Calculated properties

We ran harmonic transition-state theory on optB88-vdW//rev-vdW-DF2 on the reaction AlH(CH3)2Cl* + Ti(CH3)Cl2* → Al(CH3)2Cl* + TiH(CH3)Cl2* on Al-terminated Al3Ti(110) (remark: the same calculation in rev-vdW-DF2 missed its lab check on barriers; the program warned about an electronic state; only an estimate, as no saddle converged) and found that its 200 °C forward rate constant per site at unit coverages, log10(k/s⁻¹) is 2.0, its 300 °C forward rate constant per site at unit coverages, log10(k/s⁻¹) is 3.8 and its 400 °C forward rate constant per site at unit coverages, log10(k/s⁻¹) is 5.1.

When aluminum (Al) [#225] (uniaxial strain ⊥ (110), zero transverse strain) is calculated with r2SCAN, the tensile Cauchy stress σ at a strain of 1.2% is 1.71 GPa, the tensile Cauchy stress σ at a strain of 3% is 3.89 GPa, the tensile Cauchy stress σ at a strain of 6% is 6.75 GPa, the tensile Cauchy stress σ at a strain of 9% is 8.68 GPa, the tensile Cauchy stress σ at a strain of 12% is 9.99 GPa and the tensile Cauchy stress σ at a strain of 15% is 10.8 GPa.

When P substituting for one Si atom at a depth of 1.9 Å in Si-terminated NbSi2(10-12) is calculated with RPBE on rescaled rev-vdW-DF2 geometries (remark: the same calculation in rev-vdW-DF2 missed its lab check on pure metals), the E_form(P_Si) with respect to PH3(g) − 3/2 H2(g) and solid Si is -0.20 eV and the energy of the impurity at this site relative to the same kind of site 4.1 Å deep (negative means more stable here) is -0.19 eV.

We ran r2SCAN on an O atom (bonded to 1 Ga and 3 Zn; 2.71 Å from the defect) at an O vacancy (charge +2; the missing O was bonded to 2 Ga and 1 Zn; nearest metals Zn at 1.8 Å, Ga at 2.2 Å, Ga at 2.3 Å, Zn at 2.9 Å and Zn at 3.4 Å) in InGaZnO4 in the amorphous state (remark: such values missed their lab check; a learned potential made the glass) and found that its ¹⁷O QCC (C_Q) is -1.41 MHz and its electric-field-gradient (EFG) asymmetry η is 0.78.

When a vacancy of Ga in beta-Ga2O3 [C2/m] (charge -1, spin 1, on the Ga site with 4 O at a mean 1.84 Å, about C2h symmetry, nucleus: Ga with 4 O at 1.82 to 1.88 Å, 3.24 Å from the atom with the most spin, mean of 4 alike) is calculated with r2SCAN on HSE06 geometries (remark: the isotropic part lacks core polarization; in a test radical the isotropic part was over 25% off the all-electron value), the Fermi contact term for ⁶⁹Ga is -1.80 MHz and the b(⁶⁹Ga) (axial hf term, A∥ = a + 2b) is 0.20 MHz.

We ran ωB97M-V//ωB97X-D3(BJ) on gaseous InH2(NEt2) (name: (diethylamido)dihydridoindium) (remark: not checked against measurements) and found that its vertical ionization potential is 7.73 eV, its first adiabatic ionization energy is 7.12 eV, its adiabatic electron affinity EA_ad is 0.45 eV and its vertical detachment energy of the anion is 1.22 eV.

When polar orthorhombic (Pca21) HfO2 with La on 6.25% of the cation sites and Ta on 6.25% of the cation sites (stress-free, one quasi-random Hf28La2Ta2O64 cell, single domain, axis 1 the long one and 3 along the polarization as counted from fluorite) is calculated with r2SCAN+rVV10 (remark: not checked against measurements), the C44 is 93 GPa, the C55 is 90 GPa and the C66 is 129 GPa.

When the (V_C + V_Si) complex in 3C-silicon carbide [#216] (3C polytype, charge 0, spin 1, about C3v symmetry, nucleus: Si with 4 C at 1.88 to 1.89 Å, 4.72 Å from the atom with the most spin, mean of 3 alike) is calculated with PBEsol on HSE06 geometries, the spin density integrated over the atom's Voronoi cell is -0.001 electrons.